amorphous HfO2 with 6.7 OH groups/nm², C atom (bonded to 2 H, N and C; one of 2 alike) of intact adsorbed HNEt2, areal coverage of 0.84 per square nanometer by r2SCAN ΔSCF on r2SCAN+rVV10 geometries (remark: not checked against measurements; one small patch, and a learned potential made the glass) => core-level C 1s binding-energy shift (relative to C bonded to 2 H, N and C in gaseous HNEt2) -0.89 eV, initial-state part of the C 1s shift (relative to C bonded to 2 H, N and C in gaseous HNEt2) 0.49 eV, final-state (screening) part of the C 1s shift (relative to C bonded to 2 H, N and C in gaseous HNEt2) -1.38 eV
α-cristobalite SiO2(101) surface with 2.4 OSi(CH3)3 and 2.4 OH groups per nm², C atom (in a molecule with no bond to the surface; bonded to 2 H and 2 C; one of 2 alike) of intact adsorbed butanal, areal coverage of 0.61 per square nanometer by r2SCAN ΔSCF on r2SCAN+rVV10 geometries (remark: not checked against measurements; one of several forms of this termination; at best metastable, as a reacted form is lower) => core-level C 1s binding-energy shift (relative to C bonded to 2 H and 2 C in gaseous butanal, a mean over 2 such atoms) -0.89 eV, initial-state part of the C 1s shift (relative to C bonded to 2 H and 2 C in gaseous butanal, a mean over 2 such atoms) 0.06 eV, final-state (screening) part of the C 1s shift (relative to C bonded to 2 H and 2 C in gaseous butanal, a mean over 2 such atoms) -0.95 eV